Simulation summary

| Crystal | Symmetry | Case | Method | Remark | Result |
|---|---|---|---|---|---|
| Ag4KCsRb2S4 | C2/m, #12 | ε_biax = +1% in the (100) plane | evGW0@r²SCAN | - | calculated smallest direct gap 1.288 eV |
| wurtzite ZnTe | P63mc | +1.5% biaxial strain in the (10-10) plane, other dimensions held | bond-order (force field) | - | energy relative to the unstrained cell 4.816 meV/atom; mean in-plane stress, positive in tension 1.757 GPa |
| Sr2MgSb2 | Cmc21 | - | r²SCAN | - | lattice constant a 4.773 Å; lattice constant b 17.89 Å; lattice constant c 8.036 Å; density 4.290 g/cm³; mean distance to the nearest neighbour 3.053 Å; mean distance from Sb to its 2 nearest neighbours 2.919 Å |
| chlorine azide | Cmc21, #36 | at p = 2 GPa | HSE06+D3 | - | longest distance from Cl to its first shell of neighbours 1.716 Å; change in volume -15.36 % |
| BiInO2 | P63/mmc, #194 | (11-20) plane strained biaxially by -3.6%, remaining dimensions unchanged | HSE | - | density of states within about 0.2 eV of the Fermi level 0.127 states/eV per atom; energy relative to the unstrained cell 47.73 meV/atom; mean in-plane stress, positive in tension -14.10 GPa |
| Al2GaB2P5 | Cm | +3% uniaxial strain along [010] | vdW-DF3-opt1 | - | energy relative to the unstrained cell 7.455 meV/atom; uniaxial stress, positive in tension 4.772 GPa |
| Ti4S5O | C2, #5 | - | AM05+U | doubtful: the cells may be in different spin or electronic states, so their differences needn't come from the stated change | density of states within about 0.4 eV of the Fermi level 0.498 states/eV per atom |
| TaTlRa2O6 | Fm-3m, #225 | - | GGA-PBEsol | - | shear modulus (Hill average) 63.79 GPa; Young's modulus (Hill average) 165.9 GPa; elastic constant C11 217.2 GPa; elastic constant C12 99.07 GPa; elastic constant C44 67.15 GPa |